First-principles data

pristine TiN(100), reaction Mo(C6H6)2 → C12H11Mo* + H* (by C-H scission, on the surface's metal atoms) at a full inhibitor layer of acetylacetone (enol) (bound by Hacac → C5H7O2* + ½ H2; 3.4 per nm²), less one molecule per cell,, supercell area 1.78 nm², p_gas = 10 Pa | transition-state theory on optB88-vdW//r²SCAN+rVV10 (remark: not checked against measurements; a structure isn't fully relaxed; from a constrained structure, not a true saddle; its electronic state is in doubt; the final products' energy is unknown; with estimated vibrations) | log10 of the net rate per site in s⁻¹, ignoring competing reactions (150 °C) -28.1 | log10 of the net rate per site in s⁻¹, ignoring competing reactions (250 °C) -22.7 | log10 of the net rate per site in s⁻¹, ignoring competing reactions (350 °C) -19.0
atomic O adsorbed on amorphous Al2O3 with 7.2 F per nm², surface concentration 0.90E14 cm-2 | r²SCAN+rVV10 (remark: one small patch, and a learned potential made the glass; the surface is metastable, as it has a lower form; a bond of the surface opens) | net Bader charge on the adsorbate -0.76 e | vacuum level shift on adsorption 0.12 eV | magnitude of the adsorbate's Hirshfeld spin moment 0.00 μB